Computed values

Crystal; Symmetry; Case; Theory; Remark; Maximum zone-center phonon frequency (no LO-TO splitting) [cm⁻¹]; observed
S2Se4SnZr2; P3m1, trigonal; -; r2SCAN+D3(BJ); without LO-TO splitting; 327; -
Sn2Ge4SiC; Fmm2; -; DFT (r2SCAN); without LO-TO splitting; 551; -
C4GePb2Si2Sn; P1, triclinic; +1% [001] uniaxial strain; PET-MAD-S 1.6 (machine-learned potential); without LO-TO splitting; 725; -
Ba2O6YZr; C2/m, monoclinic; -; DFT (r2SCAN); without LO-TO splitting; 723; -
AuCaY2Zn2; I4mm, tetragonal; -; DFT (r2SCAN); without LO-TO splitting; 200; -
SrNiF6; R-3; on the lattice of CaNiF6; PBEsol+U; without LO-TO splitting; 644; -
vanadium disilicide; Fddd, orthorhombic; -; hybrid DFT (HSE06); without LO-TO splitting; 509; -
PtSe6Sn2; P-31m, trigonal; under biaxial strain of +0.75% in the (0001) plane; rVV10; without LO-TO splitting; 210; -
CuSn2; I4/mcm; on the lattice of AgSn2; hybrid DFT (HSE06); without LO-TO splitting; 94; -
WMo3N4; P-3m1; -; MACE-MPA-0 (machine-learned potential); without LO-TO splitting; 616; -
PtRu; P4/mmm, tetragonal; under +4.5% shear between [100] and [001]; DFT (PBEsol); without LO-TO splitting; 225; -
InBiO4; Cmmm; +1.5% biaxial strain in the (001) plane, other dimensions held; SevenNet-l3i5 (machine-learned potential); without LO-TO splitting; 575; -
Bi2O2Se; I4/mmm; -3% biaxial strain in the (110) plane; DFT (PBEsol); without LO-TO splitting; 480; -
MgS2Zn; Pna21, orthorhombic; under biaxial strain of -0.5% in the (001) plane; DFT (r2SCAN); without LO-TO splitting; 366; -
BiFTe; P63mc, hexagonal; -; DFT (r2SCAN); without LO-TO splitting; 213; -
LaIr2B2N; I4/mmm; -0.8% uniaxial strain along [001]; hybrid DFT (HSE06); without LO-TO splitting; 1120; -
CaRhAl4Si2; P4/mmm; -; hybrid DFT (HSE06); without LO-TO splitting; 458; -
C38-type manganese aluminum germanide; -; P = 20 GPa; DFT (PBEsol); without LO-TO splitting; 403; -
delafossite CuO2Y; R-3m, rhombohedral; under biaxial strain of +1.6% in the (0001) plane; DFT (PBEsol); without LO-TO splitting; 669; -
Ba4Zn; I4/mmm, tetragonal; -; DFT (r2SCAN); without LO-TO splitting; 97; -
Al6Co3NiTi2; I4mm, tetragonal; P = 6 GPa; DFT (PBEsol); without LO-TO splitting; 406; -
Ca2CdTeO6; R3; -; DFT (r2SCAN); without LO-TO splitting; 707; -
FeHf4; I4/m, tetragonal; P = 6 GPa; DFT (PBEsol); without LO-TO splitting; 186; -
VMnGa2; F-43m; on the lattice of VMnAl2; MACE-MPA-0 (machine-learned potential); without LO-TO splitting; 248; -
calcium trisulfide; Aea2, orthorhombic; -; DFT (r2SCAN); without LO-TO splitting; 494; -
tungsten digermanide; I4/mmm, tetragonal; under biaxial strain of +2% in the (001) plane; SevenNet-l3i5 (machine-learned potential); without LO-TO splitting; 257; -
AlBr2; C2/m, monoclinic; -; PBEsol+D4; "doubtful: it relaxed to a cell whose proportions differ from the given one's by over 8%; without LO-TO splitting"; 462; -
As7Ga5In2; R3m, rhombohedral; -; DFT (PBEsol); without LO-TO splitting; 268; -
zinc-blende CdSe; F-43m; -1% biaxial strain in the (110) plane; PET-OMat-S (machine-learned potential); without LO-TO splitting; 159; unstrained CdSe (zincblende, F-43m): zone-centre TO phonon 169 cm⁻¹ (300 K)
Zn3Cu; I4/mmm; on the lattice of Au3Cu; DFT (PBEsol); without LO-TO splitting; 125; -
In2Ga3P2Sb3; R3m; -; DFT (PBEsol); without LO-TO splitting; 335; -
NaGaH4; F-43m; -; MACE-MPA-0 (machine-learned potential); without LO-TO splitting; 1819; -